formula	space group	system	theory	remark	result
CaPdO3	P6322	neutral Pd vacancy, 30-atom cell, from the pure elements	MACE-MPA-0 (machine-learned potential)	-	formation energy 3.62 eV
W3Mo2 (0001)	No. 166	13.6 Å film	r²SCAN+rVV10	doubtful: it includes the strain energy of another functional's geometry	specific surface energy 4.11 J/m^2
Sr2Zn4InAl3	No. 115	neutral Al_i defect, 30-atom cell, from the pure elements	DFT (r2SCAN)	-	formation energy 1.26 eV
Lu3ScH4O4Se4	No. 8	-	hybrid DFT (HSE06)	-	heat of formation -2.06 eV/atom
In5Al3PSb7	No. 6	-	hybrid DFT (HSE06)	-	calculated widest gap in the density of states around EF 0.499 eV; calculated HOMO-LUMO energy gap ΔEHL 0.499 eV
SrPd2Bi (100)	No. 33	11.6 Å film	DFT (r2SCAN)	-	density of states N(E) averaged over approximately EF ± 0.2 eV 0.300 states/eV per atom
Hf4TaC3N2	No. 8	neutral V_Hf defect (site 2 of 4), 30-atom cell	hybrid DFT (HSE06)	-	density of states N(E) averaged over approximately EF ± 0.4 eV 0.150 states/eV per atom
chalcopyrite CuGaSe2	I-42d	neutral Ga-on-Cu antisite, 32-atom cell	DFT (PBEsol)	-	average nearest-neighbor outward relaxation at the defect site 0.123 angstrom; maximum atomic displacement in the host lattice 0.125 angstrom
InP	-	(100) film, about 14 Å thick	hybrid DFT (HSE06)	-	ionization potential (IP) 5.71 eV
InTaOBr4	No. 5	ultrathin sheet, 2 layers	r²SCAN+rVV10	-	electron effective mass 0.52 m₀
Ti2Ir6B	P4/mmm	Pd substituting for Ir (13-fold site), 1 in 24	DFT (PBEsol)	-	substitution energy 0.32 eV
BaPt3 (11-20)	No. 166	9.1 Å film	HSEsol+SOC	-	work function φ 3.81 eV